rev-vdW-DF2 predicts that a 2D sheet of TiPtSe3Te (Cm, monoclinic) (4-layer) has a density of states N(E) averaged over approximately EF ± 0.2 eV of 0.255 states/eV per atom.

LDA gives a sheet of Ge2TeS an E_vac − E_CBM of 3.47 eV.